Computed values

OH-terminated amorphous HfO₂ (6.7 OH nm⁻²), C atom (bonded to 3 H and N; one of 2 alike) of intact adsorbed SiH3(NMe2), 0.84 nm⁻² coverage | HSE06 ΔSCF on r2SCAN+rVV10 geometries (remark: not checked against measurements; one small patch, and a learned potential made the glass) | core-level C 1s binding-energy shift (relative to C bonded to 3 H and N in gaseous SiH3(NMe2)): -1.03 eV
(101̄0) α-quartz SiO₂ bearing 7.6 vicinal OH groups per nm², etch step (*O)3SiF + HF(g) + HF(g) → (*O)2SiF2 + *OH + HF(g) (HF breaking the Si-O back bond, with a second HF as the proton's relay), simulation box with 1.31 nm² in-plane area | r2SCAN+rVV10 (remark: the reference surface relaxed to a lower form) | Si-F distance at the transition state (a bond that the reaction forms): 1.99 Å | F-H distance at the transition state (a bond that the reaction forms): 1.23 Å | O-H distance at the transition state (a bond that the reaction forms): 1.14 Å | F-H bond length at the saddle point, shorter of two broken bonds: 1.07 Å | F···H distance in the TS, longer of the two bonds that break: 1.24 Å | silicon–oxygen separation in the transition state for the bond that breaks: 1.78 Å